First-principles data

| Formula | Symmetry | Method | Volume per atom [A^3/atom] |
|---|---|---|---|
| Zr2S | P-3m1 | SevenNet-l3i5 (machine-learned potential) | 20.2 |
| MgHg2Zn3O6 | P3m1, #156 | PBEsol | 13.3 |
| Cu2MnSiSe4 | I-42m, #121 | PBEsol | 21.0 |
| Ga2Al2BSb5 | R3m, #160 | r2SCAN | 27.0 |